According to r2SCAN meta-GGA, K2 O4 Sr1 in I4̄2d has a ρ of 3.01 g/cm³, a decomposition energy ΔE_d (compound minus competing phases) of 81 meV per atom and a crystal binding energy relative to isolated atoms of 3.64 eV per atom.

In the lab, Tl2HgSnS4 (I-42m) shows a density of 6.876 g/cm³ (tetragonal, calculated from X-ray cell). At the r²SCAN+rVV10 level, Tl2HgSnS4 in I-42m shows a ρ of 6.98 g/cm³, a decomposition energy ΔE_d (compound minus competing phases) of 15 meV per atom and a crystal binding energy relative to isolated atoms of 3.09 eV per atom.

At the r2SCAN meta-GGA level, Au1 Cl4 Pd1 Rb1 in P1̄ shows a mean atomic volume of 28 Å³/atom.

At the the learned potential PET-MAD, at its own relaxed structure and not DFT's level, Au1 Li2 Ta1 Te4 in P222 shows a volume of the structure optimised with an ML potential alone of 30.89 Å³/atom, a formation energy (MLIP relaxation, no DFT) of -0.598 eV per atom and a ΔE_hull from MLFF-only structural relaxation of 52 meV per atom.

According to HSE06 hybrid DFT, N2 S3 Sc4 in C2/m has a calculated minimum direct energy gap of 2.46 eV.

According to r2SCAN meta-GGA, Mg3Au in Pm-3m has a ρ of 5.75 g/cm³, a crystal binding energy relative to isolated atoms of 2.46 eV per atom and a density of states at the Fermi level of 0.295 per eV per atom.

According to r²SCAN+U, Mg2MnO3 in C2/m has a ρ of 4.24 g/cm³ and a decomposition energy ΔE_d (compound minus competing phases) of 19 meV per atom.

At the r²SCAN+U level, Mo3 Ni2 O8 in P6₃mc shows a calculated minimum direct energy gap of 2.25 eV.

According to r²SCAN+U+rVV10, Cl5 Fe1 Tl3 in Cmcm has a ρ of 5.99 g/cm³.

According to HSE06 hybrid DFT, Cl5 Cs2 Cu1 Pd1 in P4/mmm has a calculated E_gap of 0.9 eV.

According to r2SCAN meta-GGA, Hg2 Li4 Mg3 in R3 has a formation energy of -0.2 eV per atom.

According to r²SCAN+U, Ag3 F22 W3 in P4/m has a formation energy of -2.3 eV per atom.